Computed values

We ran HSE06 on N on As's site next to Zn on Ga's site in zinc-blende GaAs in F-43m and found that its binding energy (positive if they attract) (Fermi level at the valence band's top) is 0.26 eV, its binding energy (positive if they attract) (Fermi level at mid-gap) is 0.26 eV, its binding energy (positive if they attract) (Fermi level at the conduction band's bottom) is 0.26 eV and its binding energy (positive if they attract) (between neutral defects) is 0.26 eV.
When interstitial O in Ruddlesden-Popper Sr2SnO4 in I4/mmm (in the growth that favours it most) is calculated with r2SCAN with HSE06 band edges, the formation energy with Fermi level in mid gap is 1.65 eV.
We ran r2SCAN+rVV10 with HSE06 band edges on interstitial Li in Au2O(SeO3)2 in Pba2 (in equilibrium with the phases into which the crystal would decompose) (remark: further charges may be stable) and found that its formation energy with Fermi level at valence band top (charge +1) is -0.46 eV and its formation energy with Fermi level at valence band top (charge -1) is 4.89 eV.
When the (100) facet of AuFe2Pd3 in P4/mmm, no. 123 (outermost layer half a layer of Pd, subsurface Fe2Au) is calculated with r2SCAN, the moment within spheres of topmost atoms (Pd) is 0.30 μB and the moment within spheres of topmost atoms (Fe) is 3.35 μB.
We ran r2SCAN on the (010) facet of BeO4Zn3 in Pmn21, no. 31 (outermost layer O, subsurface Zn) and found that its surface energy is 1.15 J/m2.
When Hg vacancy in Ag2HgSiS4 in I-42m (in the growth that favours it most) is calculated with r2SCAN with HSE06 band edges, the formation energy with Fermi level in mid gap is 0.99 eV.
We ran r2SCAN with HSE06 band edges on a P vacancy (VP) in CaCuP in P63/mmc, no. 194 (remark: further charges may be stable) and found that its transition level above valence band (+1/0) is 0.38 eV and its transition level below conduction band (+1/0) is 0.03 eV.
When TiSi2O6 in C2/c is calculated with r2SCAN with HSE06 band edges (remark: only lower bounds), the p type limit above valence band is 1.43 eV and the n type limit below conduction band is -1.03 eV.